First-principles data

compound  symmetry  system  method  remark  result  expt.
trigonal LiAg<sub>5</sub>F<sub>6</sub>  P-3m1, #164  -3% biaxial strain in the (0001) plane  PBE+D4  -  density of states within about 0.4 eV of the Fermi level 0.068 states/eV per atom  -
orthorhombic NbTaN<sub>2</sub>  Pmm2, #25  at 10 GPa  LDA  -  lattice constant a 2.829 Å; lattice constant b 2.891 Å; lattice constant c 5.004 Å; density 12.24 g/cm³; mean distance to the nearest neighbour 2.181 Å; shortest distance from N to its first shell of neighbours 2.174 Å  -
tetragonal NiCo<sub>5</sub>Fe<sub>4</sub>  P4/mmm, #123  -  PET-OMat-S (machine-learned potential)  -  elastic constant C44 122.7 GPa; Poisson's ratio (Hill average) 0.331  -
zirconium(IV) sulfide  -  2D sheet  PBE0@PBE  -  calculated band gap 2.88 eV  -
ilmenite-type zinc metastannate  -  +3% biaxial strain in the (0001) plane  PET-OMat-S (machine-learned potential)  -  energy relative to the unstrained cell 20.56 meV/atom; mean in-plane stress, positive in tension 9.008 GPa  -
AuBe5-type Ni<sub>5</sub>Hf  -  -1.5% uniaxial strain along [110]  PBE  -  density of states within about 0.2 eV of the Fermi level 1.126 states/eV per atom; energy relative to the unstrained cell 2.261 meV/atom; uniaxial stress, positive in tension -3.718 GPa  -
WN  P63mc  -1.2% biaxial strain in the (0001) plane  PET-MAD-S 1.6 (machine-learned potential)  without LO-TO splitting  top optical phonon 698 cm-1  -
GaAlAs2  P3m1  -  PBEsol  doubtful  mean electronic relative permittivity 11.58; long-wavelength refractive index (mean over directions) 3.403  -
rhombohedral lithium hydrogen difluoride  R-3m, #166  -  GW (G₀W₀@PBE)  -  calculated band gap 12.45 eV  -
tungsten disulphide  -  2D sheet, -2% biaxial strain in its plane  PBEsol  -  calculated smallest direct gap 2.258 eV  -
trigonal Ga<sub>2</sub>BaSi<sub>2</sub>O<sub>8</sub>  P-3, #147  -  PBE  doubtful  hole mass (harmonic mean over directions) 8.001 m_e  -
tetragonal ZrTiO<sub>4</sub>  I4<sub>1</sub>/a, #88  -  PBEsol  -  energy of formation -3.35 eV/atom  ZrTiO4 (Pbcn): formation enthalpy = -2024.1 kJ/mol (298 K)
trigonal Al<sub>4</sub>SeS<sub>3</sub>  P-3m1, #164  P-3m1 order with 0% unlike pairs  r2SCAN  doubtful: it includes the strain energy of another functional's geometry  energy of formation -0.97 eV/atom  -
WMoS2Se2  Pm  -  GFN1-xTB (tight binding)  -  lowest optical phonon at the zone centre (negative if imaginary) 21.51 cm⁻¹  -
monoclinic silicon dioxide  C2/c, #15  +3% uniaxial strain along [001]  revPBE+D3(BJ)  -  calculated band gap 6.03 eV  unstrained SiO2 (amorphous, fused silica): band gap = 8.9 eV
cubic perovskite RbZnF3  Pm-3m  +2.25% shear strain between [110] and [001]  GW (G₀W₀@PBE)  -  calculated smallest direct gap 8.315 eV  -